Simulation summary

DFT-PBE gives a trigonal ordered CdS$_{0.5}$Se$_{0.5}$(11$\bar{2}$0) slab (space group P3m1) (4.3 Å film) a VBM depth below vacuum of 6.0 eV.